First-principles data

At the HSEsol level, the (100) surface of CaLa2ThN4 (I4/mmm) (5.1 Å film) shows an electron affinity of 1.30 eV.
At the HSE06 hybrid DFT level, a (110) slab of monoclinic rubidium cadmium zinc oxide (Rb₂CdZn₂O₄) (C2/m) (slab thickness = 13.1 Å) shows an electron affinity of 1.71 eV.